Simulation summary

[rev-vdW-DF2] substitutional Ru on the W site in freestanding 2H-WS2 monolayer (remark: a lower bound, as the guest's own compounds aren't counted; not checked against measurements): E_form (neutral, W-rich, hcp Ru reservoir) = 2.85 eV, E_form (neutral, S-rich, hcp Ru reservoir) = 0.36 eV
[HSE06] substitutional Si on the Se site in freestanding 2H-WSe2 monolayer (remark: a lower bound, as the guest's own compounds aren't counted; not checked against measurements): neutral-state formation energy, W-rich, relative to Si in the cubic diamond structure (Fd-3m) = 2.20 eV, neutral-state formation energy, Se-rich, relative to Si in the cubic diamond structure (Fd-3m) = 3.17 eV